According to HSE06, a Mg–H defect pair (Mg_{Hf}–H_{i}) in ordered Hf0.5Zr0.5O2 in Pc, monoclinic (long-range-ordered alloy) (remark: the host may rearrange around Mg_Hf–H_i(+2); a lower state of Mg_Hf–H_i(+2) may be missing; the host may rearrange around Mg_Hf–H_i(+1)) has a trap level Et − Ev (2+/+) of 0.54 eV and a trap depth Ec − Et (2+/+) of 5.04 eV. According to HSE06, the Au interstitial (Au_{i}) in monoclinic HfO2 (remark: further charges may be stable) has a trap level Et − Ev (3+/2+) of 2.04 eV, a trap depth Ec − Et (3+/2+) of 3.68 eV, a trap level Et − Ev (2+/+) of 2.11 eV, a trap depth Ec − Et (2+/+) of 3.61 eV, a trap level Et − Ev (+/−) of 3.86 eV and a trap depth Ec − Et (+/−) of 1.86 eV. According to HSE06, N on Te's site in La2Ag2O2TeSe in P4mm has a trap level Et − Ev (+/−) of 0.63 eV and a trap depth Ec − Et (+/−) of 1.42 eV. According to r²SCAN with HSE06 band edges, a Sb dopant on a Ge site (Sb_{Ge}) in Be2GeSiAs4 in I-4, tetragonal has a trap level Et − Ev (+/0) of 1.20 eV and a trap depth Ec − Et (+/0) of 0.05 eV. At the DD-RSH-CAM level, a Sc-on-Sr antisite (Sc_{Sr}) in Sc2SrF8 in C2/m, monoclinic shows a trap level Et − Ev (+/0) of 9.28 eV, a trap depth Ec − Et (+/0) of 2.67 eV, a trap level Et − Ev (0/−) of 11.07 eV and a trap depth Ec − Et (0/−) of 0.87 eV. According to r²SCAN, a Zn–H defect pair (Zn_{Al}–H_{i}) in α-Al2O3 in R-3c, rhombohedral has a trap level Et − Ev (2+/+) of -0.37 eV, a trap level Et − Ev (+/0) of 0.19 eV and a trap level Et − Ev (0/2−) of 5.19 eV. According to HSE06, a Mg–S defect pair (Mg_{Zn}–S_{O}) in wurtzite ZnO in P6_3mc, hexagonal has a trap level Et − Ev (2+/0) of 0.06 eV and a trap depth Ec − Et (2+/0) of 2.47 eV. According to r²SCAN with HSE06 band edges, a F dopant on an O site (F_{O}) in monazite-type BiPO4 in P2_1/c, monoclinic (4e site (0.41, 0.2, 0.12)) (remark: further charges may be stable) has a trap level Et − Ev (+/−) of 4.28 eV and a trap depth Ec − Et (+/−) of 1.05 eV.